LiFeV<sub>2</sub>O<sub>7</sub> [Cc] by r²SCAN+U => largest altermagnetic splitting 0.16 eV, mean altermagnetic splitting 0.032 eV, lead of the best altermagnetic order over the best other 0.4 meV per magnetic atom
Ba<sub>4</sub>MnFeWSbO<sub>12</sub> [P4<sub>2</sub>mc] by DFT (r2SCAN) => largest altermagnetic splitting 0.54 eV, mean altermagnetic splitting 0.152 eV, lead of the best altermagnetic order over the best other 9.1 meV per magnetic atom